Calculated properties

## A15 V3Al
HSE12s results
net magnetization: 0.60 μ_B/atom

## Br1 Fr1 I2 Na2 [Cm]
DFT (PBEsol) results
electron band mass: 0.30 m_0